ωB97X-D3(BJ) predicts that gaseous GeBr3I⁻ (doublet, anion of: tribromoiodogermane) has a largest Br-Ge-I angle of 135 degrees.